Simulation summary

Within r²SCAN, tetragonal palladium gallium chromium oxide PdGaCrO₆ in #102 is found to have a square root of the per-axis mean-square displacement (MSD) of Pd at 0 K of 0.028 angstrom, a square root of the per-axis mean-square displacement (MSD) of Ga at 0 K of 0.036 angstrom, a square root of the per-axis mean-square displacement (MSD) of Cr at 0 K of 0.036 angstrom and a square root of the per-axis mean-square displacement (MSD) of O at 0 K of 0.051 angstrom. Within r2SCAN+U, Ba2NiRuO6 in R-3m is found to have a square root of the per-axis mean-square displacement (MSD) of Ba at 0 K of 0.038 angstrom, a square root of the per-axis mean-square displacement (MSD) of Ni at 0 K of 0.039 angstrom, a square root of the per-axis mean-square displacement (MSD) of Ru at 0 K of 0.031 angstrom and a square root of the per-axis mean-square displacement (MSD) of O at 0 K of 0.062 angstrom. double perovskite LiBa₂ReO₆ was studied in r²SCAN, where its square root of the per-axis mean-square displacement (MSD) of Li at 0 K equals 0.099 angstrom, its square root of the per-axis mean-square displacement (MSD) of Ba at 0 K equals 0.037 angstrom, its square root of the per-axis mean-square displacement (MSD) of Re at 0 K equals 0.028 angstrom and its square root of the per-axis mean-square displacement (MSD) of O at 0 K equals 0.060 angstrom. RuAsTe in P21/c was studied in r²SCAN, where its square root of the per-axis mean-square displacement (MSD) of Ru at 0 K equals 0.031 angstrom, its square root of the per-axis mean-square displacement (MSD) of As at 0 K equals 0.037 angstrom and its square root of the per-axis mean-square displacement (MSD) of Te at 0 K equals 0.031 angstrom. tetragonal yttrium zirconium nitride Y₄ZrN₅ in #87 was studied in r²SCAN, where its square root of the per-axis mean-square displacement (MSD) of Y at 0 K equals 0.033 angstrom, its square root of the per-axis mean-square displacement (MSD) of Zr at 0 K equals 0.035 angstrom and its square root of the per-axis mean-square displacement (MSD) of N at 0 K equals 0.055 angstrom. Within r²SCAN, tetragonal ZnPtTeO₆ in #102 is found to have a square root of the per-axis mean-square displacement (MSD) of Zn at 0 K of 0.039 angstrom, a square root of the per-axis mean-square displacement (MSD) of Pt at 0 K of 0.024 angstrom, a square root of the per-axis mean-square displacement (MSD) of Te at 0 K of 0.027 angstrom and a square root of the per-axis mean-square displacement (MSD) of O at 0 K of 0.054 angstrom. δ-Sb₂Te was studied in r2SCAN+rVV10, where its square root of the per-axis mean-square displacement (MSD) of Sb at 0 K equals 0.043 angstrom and its square root of the per-axis mean-square displacement (MSD) of Te at 0 K equals 0.041 angstrom. triclinic gadolinium ruthenium oxide GdRuO₄ in #2 was studied in r²SCAN, where its square root of the per-axis mean-square displacement (MSD) of Gd at 0 K equals 0.032 angstrom, its square root of the per-axis mean-square displacement (MSD) of Ru at 0 K equals 0.030 angstrom and its square root of the per-axis mean-square displacement (MSD) of O at 0 K equals 0.056 angstrom.